crystal  symmetry  system  method  remark  result
α-Al2O3  R-3c  Ga on Al's site next to interstitial H, charge 0, spin 1/2, about C3 symmetry, nucleus: Al with 6 O at 1.89 to 1.96 Å and 1 H at 1.96 Å, 1.96 Å from the atom with the most spin  r²SCAN on HSE06 geometries  this charge is never the stable one; the isotropic part lacks core polarization  a_iso(²⁷Al) -26.1 MHz; b(²⁷Al) = (A∥ − A_iso)/2 1.85 MHz
Pt(111)-(2×2) with 0.25 ML of O in fcc sites  -  C atom (in CO; bonded to O, and to Pt of the surface) of the adsorbed product of the step Ru(dmbd)(CO)3 → Ru(dmbd)(CO)2* + CO* (dmbd = 2,3-dimethylbutadiene), adsorbed at a surface density of 0.94 × 10¹⁴ per cm²  r²SCAN ΔSCF on r²SCAN+rVV10 geometries  its lab check passed, but had no case like this; the program warned about the relaxation's electronic state; the product may have lower forms  EB(C 1s) (EF = 0, calibrated to one experimental line) 286.68 eV
monoclinic ZrO2  P21/c  Rh on Zr's site, charge -2, spin 1/2, about C1 symmetry, nucleus: Zr with 7 O at 1.98 to 2.27 Å, 3.26 Å from the atom with the most spin  r²SCAN on HSE06 geometries  not checked against measurements; this charge is never the stable one  ⁹¹Zr quadrupole coupling constant CQ -35.0 MHz
cubic Y2O3  Ia-3  Cu on Y's site, on the Y site with 6 O neighbours at a mean 2.28 Å, net spin 2 μB at charge 0 and 1 μB at charge -1, in a metastable form at charge 0  HSE06  the carrier changes its orbital on the way; the host also self-traps holes; such barriers missed their lab check, and real ones can be far lower  hole capture barrier from Marcus theory (initial charge state -1) 0.00 eV
W_6 on hydroxylated m-HfO2(-111) (2.3 terminal and 2.3 bridging OH groups per nm²)  -  most stable flat-lying geometry  r²SCAN+rVV10  a lower structure may have been missed; the flat form isn't level  shortest W-W distance in the cluster 2.23 angstrom; shortest adsorbate–O(surface) distance 2.00 angstrom; qB(cluster) 0.84 e; sum of the Hirshfeld spin moments of the cluster atoms 1.8 Bohr magnetons; cluster–support adhesion energy, E_adh (gas-phase cluster fixed in the adsorbed geometry as reference, positive for binding) 8.80 eV
amorphous Ta3N5 network  -  reaction Ta-N + H2 → Ta-H + H-N of one molecule with one Ta-N bond, for one 2.01 Å bond chosen as representative, with 6 N around the Ta under attack and 4 Ta around the leaving N, at 87°, 94° and 152° to the bond  transition-state theory on r²SCAN+rVV10  not checked against measurements; a learned potential made the glass; the attacked bond doesn't fully break; no tunnelling or back reaction  log10 of the attempt frequency in s⁻¹ at 25 °C, including the zero-point energy factor 12.8; log10 of the attempt frequency in s⁻¹ at 400 °C, including the zero-point energy factor 12.4; log10 of the attempt frequency in s⁻¹ at 900 °C, including the zero-point energy factor 12.1
CaO  No. 225  (110) cleavage, both surfaces Ca–O terminated, initial interplanar distance 1.69 Å at the cleavage plane  r2SCAN  -  cohesive stress at a rigid separation of 0.15 Å 11.0 GPa; cohesive stress at a rigid separation of 0.3 Å 17.6 GPa; cohesive stress at a rigid separation of 0.45 Å 21.1 GPa; cohesive stress at a rigid separation of 0.6 Å 22.3 GPa; cohesive stress at a rigid separation of 0.8 Å 21.6 GPa; cohesive stress at a rigid separation of 1.05 Å 19.0 GPa
amorphous oxide of In and Zn in the atomic ratio 2:1  -  In atom (bonded to 6 O; 3.78 Å from the defect) at interstitial H (charge -1; as a hydroxyl; nearest metals In at 2.6 Å, In at 2.8 Å, In at 2.8 Å, In at 2.8 Å and In at 3.2 Å)  r2SCAN  not checked against measurements; a learned potential made the glass; it may ionize in a larger cell; metals trap two of the electrons, and in HSE06 such forms are almost never as stable as charge +1; includes a lasting rearrangement of the glass; without the cell's charged background, about 0.2 eV higher per unit of positive charge; with the core hole its sign may differ  ΔEB(In 1s, initial state) with respect to the pristine-film In average -0.22 eV; initial-state In 1s core-level shift (CLS) from the same atom's binding energy in the pristine structure -0.13 eV
diamond(111), with one H on each top C atom  -  ordered monolayer of the alkyne C12H5F17 (C-H* + R-C≡CH → C-CH=CHR*, R = 1H,1H,2H,2H-perfluorodecyl), 3.04 molecules per nm², 1 per cell  r²SCAN+rVV10 on rev-vdW-DF2 geometries  this kind of calculation missed its lab check; such changes were mostly too negative  ΔWF upon coating (vacuum-level offset, band bending not included) 0.57 eV
hydroxylated (101) face of α-cristobalite SiO2 with 4.9 OH nm⁻² present as single silanols  -  band of the bend of OH bonded to Si (mixed with the Si-O stretch of OH bonded to Si; the lower in wavenumber of 2 such; one mode per cell) at the reacting site after the step O-HfCl3* + H2O2 → O-HfCl2(OOH)* + HCl (earlier: HfCl4 binds at O-H and loses Cl as HCl), lateral cell size 1.6 nm²  PBEsol  not checked against measurements; the product may have lower forms  integrated IR absorption intensity per cell, polarised along the surface normal 66 km/mol
an extra Co atom in amorphous In2O3  -  charge +3, mean over cells' lowest sites  r2SCAN  this method missed its lab check; a learned potential made the glass  dNN of Co 1.81 angstrom
Co  No. 225  interstitial O paired with Cu substituting for Co, 108 atoms in the defect-free supercell  r2SCAN  not checked against measurements; r2SCAN overstates cobalt's moment  binding energy Eb in the most energetically favorable arrangement identified (positive values indicate attraction) 0.051 eV
(2×1)-reconstructed Si(100) surface with each dimer capped by one OH and one H and all OH on the same side of the row  -  band of the torsion of OH bonded to Si (one mode per cell) at the reacting site before the step O-H* + O-MoO2Cl* → (O)2MoO2* + HCl (earlier: MoO2Cl2 binds at O-H and loses Cl as HCl), lateral cell size 1.2 nm²  r²SCAN+rVV10  not checked against measurements  integrated IR absorption intensity per cell, polarised along the surface normal 1.5 km/mol
zinc-blende AlP  -  point defect Sn_Al, q = +1  PBEsol (partly with r²SCAN force constants) + T-matrix  not checked against measurements; the defect's scattering is probably a little low; a charged defect's resonance can depend on the cell's size  minimum resonant phonon-scattering frequency, sharp or broad, from the phase shifts δ(ω) 2.5 THz
β-Si3N4(0001) with 6.0 NH2 and 6.0 NH per nm²  -  etch step (*N)2(*NH)Ti(NH2) + HF(g) + H2O(g) → (*N)2(*NH)TiF + H2O(g) + NH3(g) (HF replacing NH2, with H2O as the proton's relay; Ti in place of the reacting Si atom), 1.50 nm² cell  r²SCAN+rVV10  a proton is already shared or passed in the adsorbed state  vibrational zero-point correction to ΔE‡ with respect to the pre-reaction adsorption complex -0.18 eV; ZPVE correction to ΔE_coads of the two molecules in the pre-reaction state 0.26 eV
GaInO4Zn  No. 10  Li_Zn-N_O, cation-ordered model, O sublattice site surrounded by 2 Ga + 2 Zn at 2.03 Å on average, spin moment 2 μB at charge +2 and 1 μB at charge +1, higher-energy local minimum at charge +1  DD-r²SCAN  one charge is never the lowest (negative U)  configuration-coordinate difference ΔQ between the q = +2 and q = +1 equilibrium geometries 5.38 amu^½ Å; maximum ionic displacement between the +2 and +1 charge states 0.63 angstrom
wurtzite GaN  P63mc  As on N's site next to a vacancy of N, net spin 0 μB at charge +1 and 1 μB at charge 0, in a metastable form at charge +1  HISS + one-dimensional multiphonon theory with HSE06 coupling  from an extrapolated curve; such values missed their lab check badly, and real capture can be far faster  electron-capture cross section of the +1 charge state at 300 K, direct multiphonon process 2.5e-14 cm²
Br at the Σ3 (111)[1-10] symmetric tilt grain boundary in fcc Cu  -  one solute atom per 0.66 nm²  r2SCAN  only its sign was checked against measurements  Rice-Wang strengthening energy per solute atom (positive = strengthening, negative = embrittling), solute in its most stable site on either fracture surface -4.24 eV; change in work of separation per area, solute in the most favourable surface site on either side of the fracture -1.02 J/m^2
orthorhombic Sb2Se3  Pnma  interstitial Ar  HSE06  the guest may have taken a host atom's site; this charge state isn't settled  dNN(Ar–Se) at q = +2 3.23 angstrom
Ni2Si  No. 62  suspended 0.64 nm diameter [100]-oriented nanowire, 15 atoms/cell, cell formula Ni10Si5, 300 K, I ∥ wire axis  r2SCAN  not checked against measurements; partly reconstructed from the ideal cut; magnetic here, unlike the bulk, perhaps spuriously; functionals differ widely on its moments  Sharvin conductance 1.92 G₀; area-normalized ballistic conductance 0.458 ×10¹⁵ S/m²; ratio of ballistic conductance per cross-sectional area to that of the bulk 0.674; σ/σ_bulk (same constant τ) 0.453; majority-spin fraction of the ballistic conductance 57 %
amorphous InGaZn4O7 with an amorphous HfO2 overlayer  -  Ga atom (bonded to 3 O at 1.84 to 1.97 Å; 1.5 Å from the defect's centre; 3.8 Å into the amorphous InGaZn4O7 from the interface) at an O vacancy (charge 0; 2.7 Å into the amorphous InGaZn4O7 from the interface) in a stack  HSE06  one small model of the interface  ground-state IAO charge of Ga 0.26 e
the first intermediate in the aqueous cleavage of the Si-O bond of SiF3-OPO(OH)2 (a cluster model of phosphosilicate glass) by acid hydrolysis with H3O⁺  -  3 further explicit waters, etchant at 1 mol/L, associative path; at this point: adduct  ωB97M-V/SMD//B3LYP-D4  -  Si-O Wiberg bond order (bond to the leaving group) 0.50
Si3H8_ad → SiH3SiH2_ad + SiH3_ad on I-precovered NbSi2(10-12) (Si-term., 5.2 I_ad/nm²)  -  simulation cell of 1.53 nm² in the surface plane  RPBE//rev-vdW-DF2  DFT didn't follow the whole path; it binds differently on the clean surface; the clean surface's value is doubtful  transition-state energy relative to that on the clean surface, both referenced to the gas phase 2.03 eV
CH3C(CH)CH2* → CH3CCH2* + CH* on the Al/Cu-terminated η2-CuAl(001) surface, indexed with b < c < a  -  -  r²SCAN+rVV10//rev-vdW-DF2  the same calculation in rev-vdW-DF2 missed its lab check  Ea from the adsorbed reactant 2.34 eV
the reaction NHNH* → 2 NH* on Ir(100)  -  -  optB88-vdW//rev-vdW-DF2  the same calculation in rev-vdW-DF2 missed its lab check  Ea from the adsorbed reactant 0.51 eV; ETS relative to the gas-phase reactant -2.65 eV
product complex of the gas-phase protolysis MnCp2 + HBr → MnCpBr + CpH  -  sextet  ωB97X-D3(BJ)  -  scissile Mn–C bond distance 2.68 angstrom; Mayer bond order for the manganese–carbon bond that undergoes cleavage in the reaction 0.38; scissile H–Br bond distance 4.47 angstrom; Mayer bond order for the hydrogen–bromine bond that undergoes cleavage in the reaction 0.00; d(Mn–Br) for the bond formed by the reaction 2.40 angstrom; MBO(Mn–Br) for the bond formed during the reaction 0.86
amorphous oxide of In and Ga in the atomic ratio 1:2  -  random atom, defect-free  r²SCAN ΔSCF  not checked against measurements; a learned potential made the glass  mean core-level binding-energy shift ΔEB of O 1s (8 sites bonded to 2 In and 2 Ga, zero at the O average of the defect-free film) 0.03 eV; mean core-level binding-energy shift ΔEB of O 1s (4 sites bonded to 3 In and 1 Ga, zero at the O average of the defect-free film) -0.14 eV; mean core-level binding-energy shift ΔEB of O 1s (21 sites bonded to 1 In and 2 Ga, zero at the O average of the defect-free film) -0.06 eV
amorphous Ga-Zn oxide (Ga:Zn = 1:5)  -  O atom (neighbours Zn at 1.95 Å (which has 4 O), Zn at 1.97 Å (4 O), Zn at 1.97 Å (4 O), Zn at 2.00 Å (4 O)), defect-free, quenched sample 2, 1 eV broadening, energy scale calibrated to ZnO's measured peak  r²SCAN with a full core hole  not checked against measurements; a learned potential made the glass  O K-edge absorption intensity at the top of peak 1 of 2 (as a cross section) 1.35 Mb; peak absorption cross section at the oxygen K edge (2nd peak out of 2) 0.45 Mb
O4SnZn2  No. 91  point defect Ni_Zn, Wyckoff 4a site, 6-fold coordinated by O, mean neighbour distance 2.13 Å  DD-RSH-CAM  -  dNN(Ni–O) at q = +2 2.05 angstrom; Δr(Ni) from the lattice site, q = +2 0.16 angstrom; dNN(Ni–O) at q = +1 1.96 angstrom; Δr(Ni) from the lattice site, q = +1 0.06 angstrom; dNN(Ni–O) at q = 0 2.07 angstrom; Δr(Ni) from the lattice site, q = 0 0.07 angstrom
Ta2AlC  P63/mmc  interstitial Pt  r2SCAN  -  magnetic moment on the Pt atom 0 Bohr magnetons; trace of the relaxation volume tensor 14.8 Å³; nearest Pt–Al separation 2.28 angstrom; nearest Pt–Ta separation 2.85 angstrom
6-atom Nb nucleus on an Ag(111) substrate  -  most stable flat-lying geometry  r²SCAN+rVV10  -  shortest Nb-Nb distance in the cluster 2.28 angstrom; shortest adsorbate–Ag(surface) distance 2.77 angstrom; qB(cluster) 1.75 e; sum of the Hirshfeld spin moments of the cluster atoms 0.0 Bohr magnetons; cluster–support adhesion energy, E_adh (gas-phase cluster fixed in the adsorbed geometry as reference, positive for binding) 10.25 eV
wurtzite ZnO  P63mc  Mo on Zn's site, charge +2, 2 unpaired electrons, no free-carrier scattering, 1e20 defects/cm³, 300 K, relaxation-time approximation  r²SCAN + T-matrix and Boltzmann transport  this method missed its lab check on dopants that give free carriers; the defect's scattering is probably a little low; leaves out scattering by the defect's spin or reorientation; rough, as an atom is too loosely held to be harmonic; its structure depends on the supercell's size  frequency below which phonons carry 50% of the heat 2.4 THz; phonon mean free path ℓ at which the normalised accumulated κ is 50% 48 nm